Computed values

Task: estimate the rSCAN result for a freestanding sheet of TiSSe.
Answer: electron affinity 5.77 eV

Q: What does PBE give for G-phase Ti$_{6}$Ni$_{16}$Si$_{7}$?
A: The volume is 12.0 Å³/atom.

Task: estimate the EAM (force field) result for Fe$_{2}$Pt$_{3}$Pd$_{3}$ (P4mm, tetragonal).
Answer: volume 13.9 Å³/atom

Task: estimate the PBE+D3(BJ) result for ZrNbS$_{3}$Te (P3m1, trigonal) (in the ZrReS$_{3}$Te lattice).
Answer: computed band gap 0.00 eV

Task: estimate the PBE result for ordered AlAs$_{0.5}$Sb$_{0.5}$ (Cm, monoclinic).
Answer: volume 26.7 Å³/atom

Q: What does PBE give for B2 sodium fluoride?
A: The mean electron mass is 0.53 m_e.

Q: What does r²SCAN give for Pb$_{2}$FeNbO$_{6}$ (P4/mmm, tetragonal) ((001)-plane biaxial strain: -0.8%)?
A: The net moment is 0.48 μB/atom.

Task: estimate the PBEsol result for scandium aluminate perovskite (+3% [001] uniaxial strain) (remark: doubtful: the differences between the cells may be largely numerical noise or rounding).
Answer: mean electron mass 2.53 m_e